DFT results

PBEsol ΔSCF on r²SCAN+rVV10 geometries gives a surface Ru atom (bonded to 6 Al and 4 Ru, and to F of the adsorbate; level with the adsorbate-free surface's top heavy atom; one of 2 alike) beside reacted MoF6 (split into F5Mo (on Al and Ru) and F (on Al and Ru)) on clean RuAl(110) slab (coverage 1.00 per nm²) (remark: its lab check passed, but had no case like this; its calibration, in a metal, may not carry over; other products may be lower) a core-level Ru 3d5/2 binding energy (from the Fermi level, calibrated to one measured line) of 278.56 eV. PBEsol ΔSCF on r²SCAN+rVV10 geometries gives a surface Ru atom (bonded to 9 Ru, and to C and W of the adsorbate; level with the adsorbate-free surface's top heavy atom; one of 2 alike) beside the adsorbed product of the step W(CO)5* → W(CO)4* + CO* (earlier: W(CO)6 dissociates at its bond to CO) on pristine Ru(0001) (coverage 0.99 per nm²) (remark: its lab check passed, but had no case like this; the product may have lower forms) a core-level Ru 3d5/2 binding energy (from the Fermi level, calibrated to one measured line) of 279.83 eV and a core-level Ru 3d5/2 binding-energy shift (relative to the substrate's own line) of -0.17 eV.